First-principles data

At the LDA on r²SCAN+rVV10 geometries level, an m-HfO2 (-111) slab in vacuum (P21/c, 6 cation layers) (bare, doped with 1 Zr for Hf per 44 Å² cell, dopants in the outermost cation layer) (remark: not checked against measurements) shows a solution energy (taking up monoclinic ZrO2 and giving off monoclinic HfO2) of -0.125 eV per Zr and a change on doping in the vacuum-level step (face near the dopants minus far face) of -0.05 eV.